First-principles data

With r²SCAN, we obtain for Ca2Y2MnFeZr2O12 (No. 9) a magnetic moment of 0.00 μB/atom. Calculations on Mn4Co3Ge (P-6m2) with r²SCAN yield a magnetic moment of 1.41 μB/atom. Calculations on SiO(SO3) (No. 156) with r2SCAN+rVV10 yield a magnetic moment of 0.00 μB/atom. Calculations on YScAl2O3N2 (Cmcm) with r²SCAN yield a magnetic moment of 0.00 μB/atom. With r²SCAN, we obtain for NaAg2Cu2Fe5Se10 (No. 82) a magnetic moment of 0.00 μB/atom. With r²SCAN, we obtain for In2MoO6 (No. 193) a magnetic moment of 0.00 μB/atom. With r2SCAN+rVV10, we obtain for Co2Zn3Sb4 (No. 14) a magnetic moment of 0.00 μB/atom. Calculations on C3O6 (P41212) with optB86b-vdW yield a magnetic moment of 0.00 μB/atom. Calculations on Mn3Ni24Ge4Sb (Pm-3m) with r²SCAN yield a magnetic moment of 0.63 μB/atom. Calculations on Fr2HgO2 (No. 166) with r²SCAN yield a magnetic moment of 0.00 μB/atom. Calculations on HfNbCu2 (No. 2) with r²SCAN yield a magnetic moment of 0.00 μB/atom. Calculations on CeNiAl4 (No. 63) with r²SCAN yield a magnetic moment of 0.00 μB/atom. With r2SCAN+U, we obtain for NiTa2O6 (nickel tantalate) (No. 58) (remark: the magnetic order is undecided) a magnetic moment of 0.00 μB/atom. Calculations on Zn2AlAsO6 (No. 162) with r2SCAN+rVV10 yield a magnetic moment of 0.00 μB/atom. Calculations on Ta3Fe2Si (Pc) with r²SCAN yield a magnetic moment of 0.00 μB/atom. With r²SCAN, we obtain for GaAl4N5 (No. 36) a magnetic moment of 0.00 μB/atom. With r2SCAN-L, we obtain for K2Pd3Ge (R-3m) a magnetic moment of 0.00 μB/atom. Calculations on Hf2SiO6 (No. 13) with r²SCAN yield a magnetic moment of 0.00 μB/atom. With r²SCAN, we obtain for CdZn4O5 (No. 29) a magnetic moment of 0.00 μB/atom. With r²SCAN, we obtain for NaSrBiSe3 (No. 12) a magnetic moment of 0.00 μB/atom. Calculations on Mn2Co2Al4B (No. 123) with r²SCAN yield a magnetic moment of 0.51 μB/atom. Calculations on SnGe2 (No. 44) with r²SCAN yield a magnetic moment of 0.00 μB/atom. Calculations on MgNi2Bi (No. 143) with r2SCAN+rVV10 (remark: the magnetic order is undecided) yield a magnetic moment of 0.17 μB/atom. With r2SCAN+rVV10, we obtain for ZrRuF8 (P-1) a magnetic moment of 0.00 μB/atom.